Computed values

formula	system	theory	remark	Ge-Cl distance at the transition state (a bond that the reaction forms) [Å]	silicon–chlorine separation in the transition state for the bond that breaks [angstrom]	silicon–germanium separation in the transition state for the bond that breaks [angstrom]
Si0.5Ge0.5(100)-(2×1), with one Cl on each dimer atom	etch step (*Ge)SiCl3 → *GeCl + SiCl2(g) (SiCl2 leaving; once the site has reacted with 2 Cl2), at the Si that starts bonded to Cl at 2.07, Cl at 2.07, Cl at 2.08, Cl at 2.69 and Ge at 2.55 Å, whose 2.07 Å bond breaks, whose 2.55 Å bond breaks, 1.22 nm² cell	r2SCAN+rVV10	includes the strain of a crowded layer; one random arrangement of the alloy	2.36	3.27	3.07